DFT results

Calculations on an O atom (bonded to 2 In and 2 Zn; 3.54 Å from the defect) at interstitial H (charge +1; as a hydroxyl; nearest metals Zn at 2.4 Å, Zn at 2.4 Å, In at 2.7 Å, In at 2.8 Å and In at 2.8 Å) in amorphous In-Ga-Zn oxide (In:Ga:Zn = 2:1:3) with LAK on r2SCAN geometries (remark: such values missed their lab check; a learned potential made the glass) yield a quadrupole coupling C_Q of ¹⁷O of 2.64 MHz.

With DD-PBE0, we obtain for Cl on O's site in amorphous In-Zn oxide (In:Zn = 1:1) (at an O site originally bonded to Zn at 1.95 Å, In at 2.05 Å, In at 2.11 Å, Fermi level at the conduction band minimum, against ½Cl2 and ½O2) (remark: a learned potential made the glass; not checked against measurements; one site in one model; includes a lasting rearrangement of the glass) a formation energy (charge +1) of 1.57 eV and a formation energy (charge -1) of 3.27 eV.

With a collision-limit estimate on r2SCAN-D4//PBE0-D3(BJ), we obtain for the gas-phase reaction GeMe(NMe2)3 → Ge(NMe2)3 + Me (remark: not checked against measurements) a log10 of an upper bound on the high-pressure rate constant in s⁻¹ (200 °C) of -12.1, a log10 of an upper bound on the high-pressure rate constant in s⁻¹ (300 °C) of -6.7 and a log10 of an upper bound on the high-pressure rate constant in s⁻¹ (400 °C) of -3.0.

Calculations on an O atom (bonded to C, and to Si of the surface) of intact adsorbed acetylacetone (enol) on bare Si(100) slab with p(2×2) dimer buckling (at a coverage of 0.85/nm²) with r2SCAN ΔSCF on r2SCAN+rVV10 geometries (remark: at best metastable, as a reacted form is lower) yield a core-level O 1s binding energy (from the vacuum level of the adsorbate-free surface, calibrated to one measured line) of 536.96 eV.

Calculations on NH₃-covered Si-terminated C54-TiSi₂(111) (surface cell area 1.36 nm²) with rev-vdW-DF2 (remark: not checked against measurements; the surface itself rearranges; a forced packing, past saturation) yield a mean adsorption energy per adsorbate (negative if bound) (5.9 per nm²) of -0.11 eV.

With rev-vdW-DF2, we obtain for TiCpCl3 adsorbed on N/Ti-terminated TiN(100) (remark: this method missed its lab check on binding energies) a harmonic free energy of adsorption at 10 Pa (200 °C) of -0.60 eV, a harmonic free energy of adsorption at 10 Pa (300 °C) of -0.33 eV and a harmonic free energy of adsorption at 10 Pa (400 °C) of -0.07 eV.

With r2SCAN+rVV10, we obtain for the reaction AsH3(g) → AsH2* + H* (dissociative adsorption) at the two atoms of one dimer (bare Si and bare Si) on clean Si0.25Ge0.75(001)-2×1, strained to the lattice of Si (−3.0%) (2.36 nm² cell) (remark: not checked against measurements; one random arrangement of the alloy) an adsorption energy before reaction (negative if bound) of -0.93 eV and a reaction energy (from the separated reactants to the product) of -2.43 eV.

With r2SCAN, we obtain for an O atom (bonded to 3 In; 2.87 Å from the defect) at an O vacancy (charge 0; the missing O was bonded to 4 In; nearest metals In at 2.0 Å, In at 2.0 Å, In at 2.5 Å, In at 3.0 Å and Zn at 3.4 Å) in amorphous multicomponent oxide with In, Ga and Zn cations in a mole ratio of 10:1:1 (remark: such values missed their lab check; a learned potential made the glass; it may ionize in a larger cell) a quadrupole coupling C_Q of ¹⁷O of 4.86 MHz and a field-gradient asymmetry η of 0.65.